Calculated properties

Crystal, Space group, System, Method, Remark, Result
Mg3Co2Ga, "P4/mmm, no. 123", -, DFT (PBEsol), -, D(E) averaged from about 0.2 eV below to about 0.2 eV above E_F 1.075 states/eV per atom; spin polarisation of the electronic states near the Fermi level -64.36 %; G_H 35.76 GPa; isotropic Young's modulus in the Voigt–Reuss–Hill (VRH) scheme 92.26 GPa; single-crystal elastic constant C11 101.0 GPa; single-crystal elastic constant C12 67.70 GPa
TiIr, "Cmmm, no. 65", under biaxial strain of -0.75% in the (001) plane, HSE06 hybrid DFT, -, D(E) averaged from about 0.2 eV below to about 0.2 eV above E_F 0.340 states/eV per atom; avg. Fermi velocity v_F 3.991 10⁵ m/s; energy difference ΔE with respect to the unstrained lattice 2.981 meV atom⁻¹; mean in-plane stress σ_∥ (positive = tensile) -4.342 GPa
Au2Al, I4/mcm, on the lattice of Au2In, WC, doubtful, D(E) averaged from about 0.2 eV below to about 0.2 eV above E_F 0.318 states/eV per atom
TaNbWSi6, "P2, no. 3", -, r2SCAN+SOC, -, D(E) averaged from about 0.2 eV below to about 0.2 eV above E_F 0.263 states/eV per atom
Rh3CuNi4, "P4/mmm, no. 123", -, SCAN, -, D(E) averaged from about 0.2 eV below to about 0.2 eV above E_F 0.983 states/eV per atom; spin polarisation of the electronic states near the Fermi level -50.75 %; largest local magnetic moment (spin contribution) 1.019 Bohr magnetons
Hf4AlC2As, "P-6m2, no. 187", with the lattice vectors of Hf4SnC2As, r2SCAN-L, -, D(E) averaged from about 0.2 eV below to about 0.2 eV above E_F 0.411 states/eV per atom
GeSiC, "Imm2, no. 44", -3% uniaxial strain parallel to [100], DFT (PBEsol), -, D(E) averaged from about 0.2 eV below to about 0.2 eV above E_F 0.197 states/eV per atom; energy difference ΔE with respect to the unstrained lattice 2.245 meV atom⁻¹; uniaxial stress (tension positive) -2.686 GPa
LaNiSb, "P63/mmc, no. 194", -, optB88-vdW, -, D(E) averaged from about 0.2 eV below to about 0.2 eV above E_F 0.491 states/eV per atom
CoAl3, "P4/mmm, no. 123", -, r2SCAN meta-GGA, -, D(E) averaged from about 0.2 eV below to about 0.2 eV above E_F 0.410 states/eV per atom; avg. Fermi velocity v_F 6.251 10⁵ m/s; directionally averaged bare plasma frequency 6.215 eV; basal-plane Drude plasma energy ħω_p 6.192 eV; intraband plasma energy for polarisation parallel to the c axis 6.260 eV; ⟨ρλ⟩ (orientational average) 10.05 10⁻¹⁶ Ω m²
SnSeTe, "P-3m1, no. 164", with the lattice vectors of TiSeTe, DFT-LDA, -, D(E) averaged from about 0.2 eV below to about 0.2 eV above E_F 0.461 states/eV per atom
InAuSn, "I4/mmm, no. 139", -, HSE06 hybrid DFT, -, D(E) averaged from about 0.2 eV below to about 0.2 eV above E_F 0.403 states/eV per atom
niobium trialuminide, "P4/mmm, no. 123", -, WC, -, D(E) averaged from about 0.2 eV below to about 0.2 eV above E_F 0.441 states/eV per atom; avg. Fermi velocity v_F 5.833 10⁵ m/s